LaCrAs$_{2}$ (R$\bar{3}$m), (11$\bar{2}$0) surface, film thickness 8.0 Å by r2SCAN+rVV10 -> magnetic moment per atom 0.76 Bohr magnetons per atom
Sc$_{4}$ZrTaCo$_{6}$ (I4/mmm) by HSE06 -> magnetic moment per atom 0.28 Bohr magnetons per atom
Fe$_{2}$Pt$_{3}$ (Fdd2), (0 1 0) surface, film thickness 6.5 Å by r²SCAN -> magnetic moment per atom 1.51 Bohr magnetons per atom
WNi$_{2}$ (P6/mmm), (10$\bar{1}$0) surface, film thickness 3.5 Å by WC -> magnetic moment per atom 0.51 Bohr magnetons per atom
LuY2Fe6Co3 (R-3m) by N12 -> magnetic moment per atom 1.34 Bohr magnetons per atom
K2RuBr6 (C2/m) by r²SCAN -> magnetic moment per atom 0.22 Bohr magnetons per atom
NpSe$_{3}$ (P2$_{1}$/m), 2D slab, 2 monolayers by HSEsol -> magnetic moment per atom 0.75 Bohr magnetons per atom
AgCoF$_{4}$ (Cmmm), (0 1 0) surface, film thickness 14.5 Å by r2SCAN+rVV10 (remark: not the ground state) -> magnetic moment per atom 0.67 Bohr magnetons per atom
MgCo$_{3}$Al$_{2}$, (110) thin film, ca. 8 Å thick, outermost aluminum exchanged for gallium by PBEsol -> magnetic moment per atom 0.28 Bohr magnetons per atom
clinopyroxene NaFeGe$_{2}$O$_{6}$, (0 0 1) surface, film thickness 5.3 Å by r²SCAN (remark: not the ground state) -> magnetic moment per atom 0.50 Bohr magnetons per atom
K2MnHgCl6 (P-1), (110) surface, 10.8 Å film by HSE06 (remark: not the ground state) -> magnetic moment per atom 0.50 Bohr magnetons per atom
MnGe$_{4}$Se$_{5}$, (100) thin film, ca. 9 Å thick, outermost germanium exchanged for tin by PBEsol -> magnetic moment per atom 0.50 Bohr magnetons per atom
MgCrF$_{6}$ (P312) by PBEsol -> magnetic moment per atom 0.25 Bohr magnetons per atom
KCrS2 (P-3m1), (11-20) surface, 5.4 Å film by HSEsol -> magnetic moment per atom 0.58 Bohr magnetons per atom
Pr$_{2}$O$_{2}$S (P$\bar{3}$m1) by HSE06 -> magnetic moment per atom 0.80 Bohr magnetons per atom
NaTl$_{2}$CrCl$_{6}$ (P$\bar{3}$m1), (10$\bar{1}$0) surface, film thickness 17.9 Å by r²SCAN -> magnetic moment per atom 0.30 Bohr magnetons per atom
CrTeSe$_{4}$ (P2/m) by HSE06 -> magnetic moment per atom 0.35 Bohr magnetons per atom
NbCrTe5 (P21/m) by HSE06 -> magnetic moment per atom 0.42 Bohr magnetons per atom
FeRh$_{4}$ZnSnPb (I$\bar{4}$m2) by optB88-vdW -> magnetic moment per atom 0.48 Bohr magnetons per atom
BaIrRhCu (R3m) by HSE06 -> magnetic moment per atom 0.32 Bohr magnetons per atom
PuPd2Si2 (I4/mmm), (100) surface, 6.1 Å film by PBEsol (remark: not the ground state) -> magnetic moment per atom 1.11 Bohr magnetons per atom
WMn$_{2}$Si (Fm$\bar{3}$m), (1 1 0) surface, film thickness 8.1 Å by HISS -> magnetic moment per atom 0.57 Bohr magnetons per atom
CaIrFeGe$_{2}$ (I$\bar{4}$m2), (1 0 0) surface, film thickness 4.1 Å by PBEsol -> magnetic moment per atom 0.49 Bohr magnetons per atom
RuIr$_{2}$Co$_{2}$ (P$\bar{3}$m1), (10$\bar{1}$0) surface, film thickness 4.6 Å by LDA -> magnetic moment per atom 0.69 Bohr magnetons per atom
TiRuCoGe (F$\bar{4}$3m) by WC -> magnetic moment per atom 0.24 Bohr magnetons per atom
VTaO$_{4}$ (P2$_{1}$/c) by LDA -> magnetic moment per atom 0.33 Bohr magnetons per atom
Pu2Ni2Sn (P4/mbm), (100) surface, 3.5 Å film by LDA+SOC (remark: not the ground state) -> magnetic moment per atom 1.98 Bohr magnetons per atom
SrMnSb$_{2}$ (P4/nmm) by r²SCAN (remark: not the ground state) -> magnetic moment per atom 1.02 Bohr magnetons per atom
BaMnP (P4/nmm) by r²SCAN -> magnetic moment per atom 0.60 Bohr magnetons per atom
CuO$_{2}$Br, (11$\bar{2}$0) thin film, ≈9-Å-thick layer, indices in the ordered crystal's lattice basis by HSE06 -> magnetic moment per atom 0.31 Bohr magnetons per atom
orthorhombic GdF$_{3}$, (0 1 0) surface, film thickness 10.4 Å by r²SCAN -> magnetic moment per atom 1.75 Bohr magnetons per atom
Co$_{4}$Pd$_{3}$ (Immm), (1 0 0) surface, film thickness 6.5 Å by PBEsol -> magnetic moment per atom 1.18 Bohr magnetons per atom